{"compound": "zb-AlN:Sc with Sc on 41.7% of cation sites", "system": "stress-free, one quasi-random Al28Sc20N48 cell", "method": "r²SCAN", "remark": "not checked against measurements", "energy relative to the wurtzite phase [meV per formula unit]": 113.3}
{"compound": "layered hexagonal AlN, held flat, with Ge substituted on 18.8% of cation sites and 6.25% of cation sites left vacant for charge compensation", "system": "stress-free, one quasi-random Al36Ge9N48 cell", "method": "r²SCAN", "remark": "not checked against measurements", "energy relative to the wurtzite phase [meV per formula unit]": 234.7}
{"compound": "layered h-AlN (constrained flat) with 16.7% In on the cation sublattice and the dopants restricted to every other c-plane", "system": "stress-free, Al40In8N48 cell", "method": "GGA-PBEsol", "remark": "not checked against measurements", "energy relative to the wurtzite phase [meV per formula unit]": 299.0}
{"compound": "zb-Al₀.₆₇Sc₀.₃₃N:La with La on 16.7% of cation sites", "system": "stress-free, one quasi-random Al24Sc16La8N48 cell", "method": "r²SCAN", "remark": "not checked against measurements", "energy relative to the wurtzite phase [meV per formula unit]": 120.7}
{"compound": "B1-phase ZnO with Cd occupying 33.3% of cation sites", "system": "stress-free, one quasi-random Zn32Cd16O48 cell", "method": "r2SCAN+rVV10", "remark": "this method missed its lab check", "energy relative to the wurtzite phase [meV per formula unit]": 85.9}
{"compound": "zinc blende GaN with Sc on 12.5% of the cation sites", "system": "stress-free, one quasi-random Ga42Sc6N48 cell", "method": "GGA-PBEsol", "remark": "not checked against measurements", "energy relative to the wurtzite phase [meV per formula unit]": 25.8}
{"compound": "layered hexagonal (held flat) ZnO with uncompensated vacancies on 6.25% of the O sites", "system": "stress-free, Zn48O45 cell", "method": "r2SCAN+rVV10", "remark": "not checked against measurements", "energy relative to the wurtzite phase [meV per formula unit]": 123.0}
{"compound": "GaN:Ca,Zr (16.7 and 16.7 cat%, respectively), layered hexagonal structure with the layers fixed flat", "system": "stress-free, one quasi-random Ga32Ca8Zr8N48 cell", "method": "r²SCAN", "remark": "not checked against measurements", "energy relative to the wurtzite phase [meV per formula unit]": 246.0}
{"compound": "rock salt Al0.83Sc0.17N with compensating vacancies on 2.08% of the cation sites and compensating vacancies on 2.08% of the N sites", "system": "stress-free, one quasi-random Al39Sc8N47 cell", "method": "r²SCAN", "remark": "the same calculation in r2SCAN+rVV10 missed its lab check", "energy relative to the wurtzite phase [meV per formula unit]": 196.6}
{"compound": "NaCl-type GaN with 4.17% Ca and 4.17% Hf substitution on the cation sublattice", "system": "stress-free, one quasi-random Ga44Ca2Hf2N48 cell", "method": "r²SCAN", "remark": "the same calculation in r2SCAN+rVV10 missed its lab check", "energy relative to the wurtzite phase [meV per formula unit]": 792.5}
{"compound": "layered hexagonal phase of Ga₀.₇₅Sc₀.₂₅N with an yttrium cation fraction of 4.17%, constrained to stay flat", "system": "stress-free, one quasi-random Ga34Sc12Y2N48 cell", "method": "r²SCAN", "remark": "not checked against measurements", "energy relative to the wurtzite phase [meV per formula unit]": 253.9}
{"compound": "NaCl-type GaN with 4.17% Ca and 4.17% Ti substitution on the cation sublattice", "system": "stress-free, one quasi-random Ga44Ca2Ti2N48 cell", "method": "HSE06 on r2SCAN+rVV10 geometries", "remark": "the same calculation in r2SCAN+rVV10 missed its lab check", "energy relative to the wurtzite phase [meV per formula unit]": 822.6}